At the PBEsol level, a Li$_\text{Cu}$ center (next to 4 Al and 4 Cu) in β1-Cu$_{3}$Al (#225) (x_Li = 4.17%) shows a N(E) within ~0.4 eV of E$_{F}$ of 0.276 states/eV per atom. According to r2SCAN, a Mn$_\text{Rh}^{0}$ center in ZrMnRh$_{2}$ (#225) (32-atom supercell) has a N(E) within ~0.4 eV of E$_{F}$ of 0.486 states/eV per atom, a DOS spin polarization near E$_{F}$ of -8.31 %, a net spin magnetic moment per cell of 41.77 μ_B and a maximum atom-resolved spin moment of 4.197 μ_B. At the HSE06 level, a Ni$_\text{Zn}^{0}$ center (14-fold site) in PdNiZn$_{5}$ (#123) (28-atom supercell) shows a N(E) within ~0.4 eV of E$_{F}$ of 0.295 states/eV per atom. According to LDA, a Si$_\text{Cu}$ center in Cu$_{2}$SnTe$_{3}$ (#8) (1 out of 10) has a N(E) within ~0.4 eV of E$_{F}$ of 0.385 states/eV per atom. At the r2SCAN level, a V$_\text{Ta}^{0}$ center in ScTaAl$_{4}$ (#216) (24-atom supercell) (remark: doubtful) shows a N(E) within ~0.4 eV of E$_{F}$ of 0.248 states/eV per atom. According to LDA, VCu$_{3}$ (#139) has a N(E) within ~0.4 eV of E$_{F}$ of 0.662 states/eV per atom. At the r2SCAN+D3(BJ) level, a V$_\text{Se}^{0}$ center (site 2 of 4) in TiPt$_{3}$Se$_{8}$ (#164) (36-atom supercell) (remark: doubtful: the average over energy may be far from the value at the Fermi level itself, and can even change the other way) shows a N(E) within ~0.4 eV of E$_{F}$ of 0.290 states/eV per atom. According to r2SCAN-L, a neutral Hf vacancy (next to 6 Te) in HfZrSe2Te2 (P3m1) (48-atom cell) (remark: doubtful: the cell, or its vacuum, may be too small for this result) has a N(E) within ~0.4 eV of E$_{F}$ of 0.267 states/eV per atom. At the optB88-vdW level, a Se$_\text{i}^{0}$ center in Y$_{8}$PSe$_{4}$S$_{3}$ (#166) (32-atom supercell) shows a N(E) within ~0.4 eV of E$_{F}$ of 0.363 states/eV per atom. According to rVV10, a P$_\text{Se}$ center (site 7 of 8) in ordered Hf$_{0.25}$Zr$_{0.5}$Ti$_{0.25}$Se$_{2}$ (#156) (1 out of 32) has a N(E) within ~0.4 eV of E$_{F}$ of 0.257 states/eV per atom. According to PBEsol, Ir$_{3}$CoCu$_{2}$Al$_{6}$ (#25) has a N(E) within ~0.4 eV of E$_{F}$ of 0.379 states/eV per atom, a DOS spin polarization near E$_{F}$ of -3.22 % and a maximum atom-resolved spin moment of 0.356 μ_B. At the r2SCAN+SOC level, a Pd$_\text{Rh}$ center in V$_{4}$Rh$_{4}$Co (#139) (1 out of 12) shows a N(E) within ~0.4 eV of E$_{F}$ of 1.034 states/eV per atom.